Computed values

- atomic N adsorbed on α-cristobalite SiO2(101) with 4.9 single silanols per nm², coverage 0.61 per nm², reacted: NH (with H from the surface, on O): HSE06-D3//r2SCAN+rVV10 (remark: the same calculation in r2SCAN+rVV10 missed its lab check; other products may be lower) reactive chemisorption energy, gas-phase reference (negative = exothermic) -1.80 eV
- acetylacetone (enol) adsorbed on Si(100)-(2×1), with one H on each dimer atom, coverage 0.85 per nm², reacted: C5H9O2 (with H from the surface, on Si): rev-vdW-DF2//r2SCAN+rVV10 (remark: not checked against measurements; other products may be lower) reactive chemisorption energy, gas-phase reference (negative = exothermic) -1.04 eV
- WOCl4 adsorbed on the clean α-Al2O3(0001) surface, coverage 0.73 per nm², reacted: split into WOCl2 (on Al and O) and 2 × Cl (on Al), 2 W-Cl bonds opened: RPBE-D3//r2SCAN+rVV10 (remark: not checked against measurements; other products may be lower) reactive chemisorption energy, gas-phase reference (negative = exothermic) -3.37 eV
- CH2 on the hydroxylated (-111) facet of monoclinic-phase HfO2 bearing both terminal (2.3 nm⁻²) and bridging (2.3 nm⁻²) OH, coverage 0.76 per nm², reacted: CH3 (with H from the surface, on O): RPBE-D3//r2SCAN+rVV10 (remark: not checked against measurements; other products may be lower) reactive chemisorption energy, gas-phase reference (negative = exothermic) -3.85 eV